Computed values

One impact of a neutral 15 eV Ar atom on pristine amorphous InGaZnO4 surface (θi = 0°, aimed at a spot 0.1 Å from the highest-lying In atom, trajectory line 1.69 Å from O lying at the top and 0.10 Å from In lying 1.2 Å below the top, T = 0 K) was studied in r²SCAN molecular dynamics (remark: one trajectory, not a mean; a learned potential made the glass), where its largest kinetic energy acquired by a recoiling Zn atom of the target equals 0.26 eV.